DFT results

We ran r²SCAN with half a core hole on an O atom (neighbours Ga at 1.81 Å (which has 4 O), Zn at 1.93 Å (4 O), Zn at 2.00 Å (4 O)) in amorphous InGaZnO4 (defect-free, quenched sample 7, 1 eV broadening, energy scale calibrated to ZnO's measured peak) (remark: such values missed their lab check; a learned potential made the glass) and found that its oxygen K-edge XAS onset (0.25 Mb cross-section threshold) is 532.33 eV, its centre of gravity of the oxygen K-edge X-ray absorption spectrum over 528–548 eV is 538.93 eV, its E_peak (O K-edge XAS, peak 1 of 2) is 536.0 eV and its energy of the 2nd of 2 peaks in the O K-edge XANES is 544.9 eV.